First-principles data

compound & space group & system & experimental value & method & remark & electron effective mass [mₑ] \\
\hline
CdS & R-3m & - & CdS (phase not stated): electron mass 0.2 m_e (isotropic) & M06-SX & - & 0.16 \\
SrNiYTaO6 & F-43m & - & - & DFT-r2SCAN & doubtful: two programs disagree under PBEsol & 0.73 \\
In2Si2O7 & P21/m & uniaxial strain ε = +0.75% along [100] & - & DFT-PBEsol & - & 0.32 \\
InGa4AlAs6 & Pmm2 & - & - & DFT-PBEsol & - & 0.03 \\
Zn3P2O8 & P-1 & uniaxial strain ε = -1.5% along [010] & - & DFT-PBEsol & - & 0.42 \\
CuRb2Cl3 & I4/mmm & - & - & DFT-r2SCAN & - & 0.46 \\
B2S3 & P3121 & - & - & DFT (LDA) & - & 1.34 \\
Tl2GeClBr5 & I4mm & - & - & DFT-r2SCAN & - & 0.32 \\